{"formula": "Y3Zn2Si4", "sg": "No. 12", "xc": "PBEsol", "lowest optical phonon frequency at Γ (imaginary shown as negative) [cm-1]": 86.31}
{"formula": "Ta2Ti3C5", "sg": "Immm", "xc": "PET-OMat-S (machine-learned potential)", "lowest optical phonon frequency at Γ (imaginary shown as negative) [cm-1]": 103.8}
{"formula": "ZrPd7As2", "sg": "No. 139", "xc": "PET-OMat-S (machine-learned potential)", "lowest optical phonon frequency at Γ (imaginary shown as negative) [cm-1]": 63.29}
{"formula": "ordered Zr1.5Ti0.5MoN3", "sg": "No. 12", "xc": "MACE-MPA-0 (machine-learned potential)", "lowest optical phonon frequency at Γ (imaginary shown as negative) [cm-1]": 93.48}
{"formula": "Zr2CoSi", "sg": "No. 26", "xc": "SevenNet-l3i5 (machine-learned potential)", "lowest optical phonon frequency at Γ (imaginary shown as negative) [cm-1]": 73.48}
{"formula": "Fe4CoSi", "sg": "No. 123", "xc": "MACE-MPA-0 (machine-learned potential)", "lowest optical phonon frequency at Γ (imaginary shown as negative) [cm-1]": 145.3}
{"formula": "YSiTe3", "sg": "No. 162", "xc": "MACE-MPA-0+D3(BJ) (machine-learned potential)", "lowest optical phonon frequency at Γ (imaginary shown as negative) [cm-1]": 21.67}
{"formula": "Hf3NbC2Si2", "sg": "No. 156", "xc": "PET-OMat-S (machine-learned potential)", "lowest optical phonon frequency at Γ (imaginary shown as negative) [cm-1]": 68.26}
{"formula": "ordered K0.2Na0.8I", "sg": "No. 71", "xc": "PET-OMat-S (machine-learned potential)", "lowest optical phonon frequency at Γ (imaginary shown as negative) [cm-1]": 27.97}
{"formula": "Ni6Zn2Ge", "sg": "No. 189", "xc": "PBEsol", "lowest optical phonon frequency at Γ (imaginary shown as negative) [cm-1]": 52.24}
{"formula": "MnCo2Se6", "sg": "No. 12", "xc": "rVV10", "lowest optical phonon frequency at Γ (imaginary shown as negative) [cm-1]": 49.94}
{"formula": "ordered In0.4Al0.6Sb", "sg": "No. 119", "xc": "PBEsol", "lowest optical phonon frequency at Γ (imaginary shown as negative) [cm-1]": 36.27}
{"formula": "Co5Ni2", "sg": "No. 12", "xc": "PBEsol", "lowest optical phonon frequency at Γ (imaginary shown as negative) [cm-1]": 159.2}
{"formula": "SrCoRuGe2", "sg": "No. 119", "xc": "PET-OMat-S (machine-learned potential)", "lowest optical phonon frequency at Γ (imaginary shown as negative) [cm-1]": 121.5}
{"formula": "Hf3TaRh2", "sg": "No. 123", "xc": "PET-MAD-S 1.6 (machine-learned potential)", "lowest optical phonon frequency at Γ (imaginary shown as negative) [cm-1]": 61.16}
{"formula": "SrMgGe3", "sg": "Cmcm", "xc": "PBEsol", "lowest optical phonon frequency at Γ (imaginary shown as negative) [cm-1]": 17.30}
{"formula": "TiMo2Ga2", "sg": "No. 127", "xc": "PBEsol", "lowest optical phonon frequency at Γ (imaginary shown as negative) [cm-1]": 86.85}
{"formula": "Sr3RuC4", "sg": "No. 12", "xc": "PET-OMat-S (machine-learned potential)", "lowest optical phonon frequency at Γ (imaginary shown as negative) [cm-1]": 72.08}
{"formula": "Li2HCl", "sg": "No. 166", "xc": "PBEsol", "lowest optical phonon frequency at Γ (imaginary shown as negative) [cm-1]": 231.3}
{"formula": "La3GaSi", "sg": "No. 11", "xc": "PBEsol", "lowest optical phonon frequency at Γ (imaginary shown as negative) [cm-1]": -28.54}
{"formula": "LaHCl2", "sg": "No. 160", "xc": "PET-OMAD-S+D3(BJ) (machine-learned potential)", "lowest optical phonon frequency at Γ (imaginary shown as negative) [cm-1]": 120.4}
{"formula": "Sc2FeC2", "sg": "No. 12", "xc": "PBEsol", "lowest optical phonon frequency at Γ (imaginary shown as negative) [cm-1]": 147.7}
{"formula": "YCoSi", "sg": "P4/nmm", "xc": "PBEsol", "lowest optical phonon frequency at Γ (imaginary shown as negative) [cm-1]": 135.8}
{"formula": "Sc5ZrAu4", "sg": "No. 123", "xc": "SevenNet-l3i5 (machine-learned potential)", "lowest optical phonon frequency at Γ (imaginary shown as negative) [cm-1]": 27.47}